Task: estimate the PBE+D3 result for In on the Li site in Na2LiSbO4 (space group P-6m2, No. 187) (under -1% of biaxial strain in the (0001) plane (on the ordered crystal's own axes), 1 in 4) (remark: doubtful: it includes the strain energy of another functional's geometry).
Answer: energy of substitution -0.72 eV

Q: What does RPBE give for Zr on the Sc site (site 2 of 2) in ScAlO3 (space group R3, No. 146) (1 in 8) (remark: doubtful: it includes the strain energy of another functional's geometry)?
A: The energy of substitution is 2.30 eV.

Task: estimate the PBEsol result for Ga on the Si site in stannite-type Cu2HgSiTe4 (1 in 4).
Answer: energy of substitution -0.63 eV

Task: estimate the SevenNet-l3i5 (machine-learned potential) result for Sb on the Sn site in zinc-blende Sn0.5Ge0.5 (1 in 16).
Answer: energy of substitution 0.51 eV

Task: estimate the MACE-MPA-0 (machine-learned potential) result for Te on the Br site in matlockite-type PbFBr (1 in 8).
Answer: energy of substitution 1.92 eV

Q: What does SCAN give for Ga on the Cu site in CuZnSe2 (space group R3m, No. 160) (1 in 7) (remark: doubtful: it includes the strain energy of another functional's geometry)?
A: The energy of substitution is -1.72 eV.

Q: What does PBEsol give for Sb on the Ge site in Ge2SiN4 (space group I-42d, No. 122) (1 in 8)?
A: The energy of substitution is 3.42 eV.

Task: estimate the SevenNet-l3i5 (machine-learned potential) result for Ta substituting for Ti in BaSrTiZrO6 (space group F-43m) (1 in 4).
Answer: energy of substitution 0.39 eV

Q: What does PET-OMat-S (machine-learned potential) give for I substituting for Se (site 2 of 4) in NbW3Se8 (space group P-6m2) (1 in 24) (remark: doubtful: it includes the strain energy of another functional's geometry)?
A: The energy of substitution is 1.53 eV.

Task: estimate the r2SCAN result for Mo substituting for Hf in HfZrCN (space group P3m1) (1 in 9).
Answer: energy of substitution 2.25 eV

Q: What does PET-OMat-S (machine-learned potential) give for Al on the Ge site (site 2 of 2) in Ge2CSi7 (space group P1, No. 1) (1 in 8)?
A: The energy of substitution is 0.66 eV.

Q: What does PBE+D3(BJ) give for Ge substituting for Ga (site 1 of 4) in Ga4Te2SeS (space group P3m1) (1 in 16)?
A: The energy of substitution is 1.35 eV.

Q: What does PBE give for Sn on the As site in PbAs2O6 (space group P-31m, No. 162) (1 in 6) (remark: doubtful: it includes the strain energy of another functional's geometry)?
A: The energy of substitution is 0.12 eV.

Q: What does PET-OMAD-S (machine-learned potential) give for Bi substituting for Sn in SnSi3 (space group C2/m) (1 in 8)?
A: The energy of substitution is 0.74 eV.

Task: estimate the PBE+D3 result for N on the O site (site 3 of 8) in ordered Sn0.5Si0.5O2 (space group P21, No. 4) (1 in 16) (remark: doubtful: it includes the strain energy of another functional's geometry).
Answer: energy of substitution 4.96 eV

Q: What does r2SCAN give for Pb on the Ag site in ordered AgTaS1.5Te1.5 (space group Amm2, No. 38) (1 in 6) (remark: doubtful: it includes the strain energy of another functional's geometry)?
A: The energy of substitution is 0.51 eV.

Q: What does PBEsol give for P on the As site in ZrCuSiAs (space group P4/nmm, No. 129) (1 in 8)?
A: The energy of substitution is -0.48 eV.

Q: What does PBE give for La on the Ca site in 6R-CaSi2 (space group R-3m, No. 166) (1 in 8)?
A: The energy of substitution is -0.30 eV.

Task: estimate the MACE-MPA-0+D3(BJ) (machine-learned potential) result for Ge substituting for Sb (next to 2 S, 1 Se and 3 Te) in Sb2SeSTe (space group P2/m) (1 in 16).
Answer: energy of substitution 0.06 eV

Task: estimate the r2SCAN result for As on the Te site in ordered HfS0.5SeTe0.5 (space group P3m1, No. 156) (1 in 4) (remark: doubtful: it includes the strain energy of another functional's geometry).
Answer: energy of substitution 0.99 eV

Task: estimate the PBE result for N substituting for O (site 3 of 3) in TiRu3O8 (space group Cmmm) (1 in 16) (remark: doubtful: it includes the strain energy of another functional's geometry).
Answer: energy of substitution 1.91 eV

Task: estimate the PBEsol result for F on the O site (next to 5 Mg and 1 Zn) in Mg5ZnO6 (space group C2/m, No. 12) (1 in 12) (remark: doubtful: it includes the strain energy of another functional's geometry).
Answer: energy of substitution 1.85 eV

Task: estimate the PBEsol result for Pb on the In site in YSc2In2N5 (space group R-3m, No. 166) (1 in 6) (remark: doubtful: it includes the strain energy of another functional's geometry).
Answer: energy of substitution 2.37 eV

Task: estimate the PBE result for Br on the S site (next to 3 Ti) in TiSnS4 (space group P-3m1, No. 164) (under -1.2% of biaxial strain in the (0001) plane, 1 in 16) (remark: doubtful: it includes the strain energy of another functional's geometry).
Answer: energy of substitution -0.35 eV